HSE06 ΔSCF on r2SCAN+rVV10 geometries gives a C atom (bonded to H, 2 C and Zr; one of 5 alike) of intact adsorbed ZrCp(NMe2)3 on fluorinated (-111) facet of m-HfO2 (θ_F = 18.3 nm⁻²) (coverage 0.76 per nm²) (remark: not checked against measurements; the surface is metastable, as it has a lower form; partly dissociated, with a bond stretched by over 18%; a bond of the surface opens) a core-level C 1s binding-energy shift (relative to C bonded to H, 2 C and Zr in gaseous ZrCp(NMe2)3) of 1.31 eV. binary-encounter-Bethe (BEB) theory on G0W0 levels//ωB97X-D3(BJ) predicts that gaseous Zr(OMe)4(OH2) (name: aquatetramethoxozirconium) (remark: not checked against measurements) has a total electron-impact ionization cross section at 10 eV of 0.0323 Å², a total electron-impact ionization cross section at 12 eV of 1.18 Å², a total electron-impact ionization cross section at 15 eV of 3.40 Å², a total electron-impact ionization cross section at 20 eV of 9.09 Å², a total electron-impact ionization cross section at 30 eV of 17.4 Å² and a total electron-impact ionization cross section at 50 eV of 24.9 Å². HSE06 on r2SCAN+rVV10 geometries gives layered hexagonal AlN co-doped with 16.7 cat% Zn and 16.7 cat% Zr, held flat (clamped to the wurtzite phase's (0001) plane at +2% biaxial strain, one quasi-random Al32Zn8Zr8N48 cell) (remark: this method missed its lab check) a calculated band gap (counting any defect levels) of 1.71 eV. harmonic transition-state theory on r2SCAN+rVV10//rev-vdW-DF2 gives the reaction CHCHCHCHCC* + O* → CCHCHCHCC* + OH* on Rh(100) (remark: the same calculation in rev-vdW-DF2 missed its lab check on barriers) a log10 of the forward rate constant in s⁻¹ (200 °C, per site at unit coverages) of 3.2, a log10 of the forward rate constant in s⁻¹ (300 °C, per site at unit coverages) of 4.8, a log10 of the forward rate constant in s⁻¹ (400 °C, per site at unit coverages) of 5.9 and a log10 of the backward rate constant in s⁻¹ (300 °C, per site at unit coverages) of 3.4. r2SCAN+rVV10 predicts that the band of the antisymmetric N-C stretch of CH3 bonded to N (3 modes per cell) at the reacting site after the step S-H* + Hf(NMe2)4 → S-Hf(NMe2)3* + HNMe2 on (2×1)-reconstructed Ge(100) surface with each dimer capped by one SH and one H and all SH on the same side of the row (1.3 nm² cell) (remark: not checked against measurements; the product may have lower forms) has an infrared intensity (per cell, field normal to the surface) of 26 km/mol. PBEsol on HSE06 geometries gives the C-Cl pair (C_O–Cl_O) in monoclinic zirconium oxide (charge -2, spin 1/2, on the O site with 4 Zr at a mean 2.21 Å and the O site with 3 Zr at a mean 2.09 Å, about C1 symmetry, nucleus: Zr with 7 O at 2.02 to 2.31 Å, 3.27 Å from the atom with the most spin) a net spin on the atom (in its Voronoi cell) of 0.026 electrons. a mean-field microkinetic model on r2SCAN+rVV10//rev-vdW-DF2 (worse than guessing on published processes) gives Ir growth on Ir(111) by thermal ALD with Ir(C2H4)2Cp–NH3–H2 cycles (doses: 10 Pa for 2 s then 100 Pa for 10 s then 100 Pa for 10 s, with 5 s purges) (remark: this model missed its lab check; the model has no sink for the precursor's carbon, so any that stays limits growth; no growth of Ir; that may be false, as this functional puts deposition too far uphill) a net Ir growth per cycle (200 °C) of 0.064 atoms/nm². r2SCAN on r2SCAN+rVV10 geometries gives the adsorbed product of the step AlHMe2 → AlMe2* + H* on pristine Cu(111) (coverage 1.14 per nm²) (remark: the product may have lower forms) a work function with the adsorbate of 4.63 eV.